Calculated properties

compound  system  theory  remark  result
polar orthorhombic (Pca21) HfO2 with Ba on 3.12% of the cation sites and compensating vacancies on 1.56% of the O sites  (001) film at +3% biaxial strain, one quasi-random Hf31BaO63 cell, single domain, axis 1 the long one and 3 along the polarization as counted from fluorite  PBEsol  not checked against measurements  stiffness tensor element c11 -6 GPa; stiffness tensor element c22 280 GPa; stiffness tensor element c33 280 GPa; stiffness tensor element c23 60 GPa; stiffness tensor element c13 -31 GPa; stiffness tensor element c12 -45 GPa
polar orthorhombic (Pca21) HfO2 with Ce on 12.5% of the cation sites, with the dopants filling adjacent cation planes in turn, normal to the polar phase's a axis  stress-free, Hf28Ce4O64 cell, single domain, axis 1 the long one and 3 along the polarization as counted from fluorite  PBEsol  not checked against measurements  stiffness tensor element c11 359 GPa; stiffness tensor element c22 375 GPa; stiffness tensor element c33 357 GPa; stiffness tensor element c23 127 GPa; stiffness tensor element c13 116 GPa; stiffness tensor element c12 151 GPa
Gd-doped wurtzite Al0.75Sc0.25N with Gd on 4.17% of cation sites  stress-free, one quasi-random Al34Sc12Gd2N48 cell, single domain  r²SCAN  not checked against measurements  stiffness tensor element c11 311 GPa; stiffness tensor element c12 142 GPa; stiffness tensor element c13 125 GPa; stiffness tensor element c33 245 GPa; stiffness tensor element c44 99 GPa
wurtzite ZnO with Se on 4.17% of the anion sites  stress-free, Zn48O46Se2 cell, single domain  r²SCAN  not checked against measurements  stiffness tensor element c11 201 GPa; stiffness tensor element c12 121 GPa; stiffness tensor element c13 107 GPa; stiffness tensor element c33 218 GPa; stiffness tensor element c44 37 GPa
polar orthorhombic (Pca21) HfO2 with Sc on 6.25% of the cation sites and compensating vacancies on 1.56% of the O sites  (001) film at 0% biaxial strain, one quasi-random Hf30Sc2O63 cell, single domain, axis 1 the long one and 3 along the polarization as counted from fluorite  r²SCAN  not checked against measurements  stiffness tensor element c11 376 GPa; stiffness tensor element c22 403 GPa; stiffness tensor element c33 406 GPa; stiffness tensor element c23 132 GPa; stiffness tensor element c13 111 GPa; stiffness tensor element c12 144 GPa
wurtzite ZnO with Li on 4.17% of the cation sites and Sc on 4.17% of the cation sites  stress-free, one quasi-random Zn44Li2Sc2O48 cell, single domain  r2SCAN+rVV10  not checked against measurements  stiffness tensor element c11 200 GPa; stiffness tensor element c12 126 GPa; stiffness tensor element c13 112 GPa; stiffness tensor element c33 199 GPa; stiffness tensor element c44 36 GPa
wurtzite ZnO with Cd on 4.17% of the cation sites  stress-free, one quasi-random Zn46Cd2O48 cell, single domain  HSE06  not checked against measurements  stiffness tensor element c11 208 GPa; stiffness tensor element c12 120 GPa; stiffness tensor element c13 104 GPa; stiffness tensor element c33 213 GPa; stiffness tensor element c44 42 GPa
wurtzite AlN with Ca on 16.7% of the cation sites and Zr on 16.7% of the cation sites  (0001) film at +1% biaxial strain, one quasi-random Al32Ca8Zr8N48 cell, single domain  LDA  not checked against measurements  stiffness tensor element c11 260 GPa; stiffness tensor element c12 133 GPa; stiffness tensor element c13 119 GPa; stiffness tensor element c33 188 GPa; stiffness tensor element c44 85 GPa